* ZrTiN2 [R-3m, no. 166], biaxially strained by -1% in the (0001) plane: LAK calculated band gap 0.00 eV
* SrAl2 [Fd-3m, no. 227], using the BaAl2 cell parameters: PET-OMat-S (machine-learned potential) GH 31.94 GPa, VRH Young's modulus 71.06 GPa, C11 67.90 GPa, C12 11.89 GPa, C44 34.87 GPa, Poisson's ratio νH in the Hill approximation 0.112
* Ni2GeSi [P21/m]: SevenNet-0 (machine-learned potential) cell volume per atom 12.9 Å³/atom
* AlGaN2 [P-6m2]: DFT-LDA calculated smallest valence-to-conduction band gap at the same k-point 2.071 eV